Calculated properties

Tm3GaO6 in Cmc21, (110) surface plane
functional: r2SCAN
remark: 4f levels left out
ionization potential: 5.82 eV

In3Al3SiS8 in P222
functional: a learned potential, on slabs that it relaxed and DFT didn't
mean surface energy of the equilibrium shape, from slabs that a learned potential relaxed and DFT didn't: 0.31 J/m²
share of the equilibrium shape on its main form of face, from slabs that a learned potential relaxed and DFT didn't: 62 %
flatness of the equilibrium shape, from slabs that a learned potential relaxed and DFT didn't: 1.21
elongation of the equilibrium shape, from slabs that a learned potential relaxed and DFT didn't: 3.68
sphericity of the equilibrium shape, from slabs that a learned potential relaxed and DFT didn't: 0.74

CaCo2O4 in I41/a
functional: r2SCAN+U
density: 4.76 g/cm³
energy above competing phases: 103 meV/atom

CaTa2O6 in Pbcn
functional: r2SCAN
remark: without LO-TO splitting
top optical phonon: 905 cm⁻¹